r2SCAN+rVV10 run on KAuThSe₃ (#63) finished: V_zz(K) = 0.188 ×10²¹ V/m², potassium electric field gradient (EFG) asymmetry parameter = 0.71, modulus of the potassium nuclear quadrupole coupling e²Qq/h = 0.274 MHz, highest NQR transition frequency for K = 0.148 MHz, V_zz(Th) = 11.7 ×10²¹ V/m², thorium electric field gradient (EFG) asymmetry parameter = 0.44